Computed values

formula, symmetry, functional, remark, mixing energy relative to Sr5CdO6 and Ba5CdO6 in the Pmmm structure [meV atom⁻¹]
Ba4SrCdO6, Pmmm, SevenNet-l3i5 (machine-learned potential), doubtful: the cell and its end members may not have kept one structure, 8.502